First-principles data

Formula, Space group, Case, Method, Result
Sn3SeTe2, I4/mmm, +0.5% uniaxial strain along [001], PBEsol, computed band gap 0.00 eV
MgCu5S5Se, P3m1, -, PBEsol, atomic volume 18.1 Å^3/atom